DFT results

Calculations on an ordered monolayer of the phosphonic acid C6H7O3P (R-PO(OH)2 → RPO3H* + ½ H2, R = phenyl) on clean platinum (111) surface (coverage 4.28 molecules nm⁻², 2 per surface cell) with rev-vdW-DF2 (remark: not checked against measurements) yield a reaction energy per molecule (from the uncoated surface and the gas, negative if favourable) of -1.13 eV, a reaction energy per area (from the uncoated surface and the gas, negative if favourable) of -4.8 eV/nm² and a work function of the uncoated surface of 5.99 eV. With rev-vdW-DF2, we obtain for AlH(CH<sub>3</sub>)<sub>2</sub> on NiAl(110) (Al/Ni termination) precovered by 1-dimethylamino-2-propoxide at 2.4 per nm² (1.64 nm² cell, dmap: 1-dimethylamino-2-propoxide) (remark: this method missed its lab check on clean surfaces; the layer rearranges into a higher form than its reference, and a lower one may exist; an adsorbed state may be short-lived; the layer has a lower arrangement that the search missed) an adsorption energy (negative if bound) of -1.67 eV.